Within PBEsol, HgZnSe2 [R3m] ((0001)-plane biaxial strain: -2%) is found to have a lowest optical phonon frequency at Γ (imaginary shown as negative) of 29.48 cm-1.